Crystal & Symmetry & System & Functional & Vacuum work function [eV] \\
\hline
orthorhombic LaPtSi2 & #63 & (150) surface & r²SCAN & 3.83 \\
tetragonal Cu3SiTe4 & #121 & (101) surface & r2SCAN+rVV10 & 5.08 \\
Co3CdN & Pm-3m & (111) surface & r²SCAN & 4.90 \\
MoIr7 & Fm-3m & (110) surface & r²SCAN & 4.94 \\
orthorhombic Ni2Sc2Sn & #65 & (131) surface, no spin & r²SCAN & 3.91 \\
orthorhombic zirconium digermanide & #63 & (021) surface & r²SCAN & 4.67 \\
orthorhombic InPd2Sr & #62 & (101) surface & r²SCAN & 2.62 \\
hexagonal B6HfTa2 & #191 & (10-11) surface & r²SCAN & 3.69 \\
orthorhombic Al3SiSr2 & #25 & (110) surface & r²SCAN & 3.39 \\
rhombohedral Co15Fe2La2 & #166 & (10-11) surface & r²SCAN & 3.32 \\
CsCl-type CaHg & Pm-3m & (211) surface & r²SCAN & 3.03 \\
trigonal Fe2Ni & #164 & (10-10) surface & r²SCAN & 4.43 \\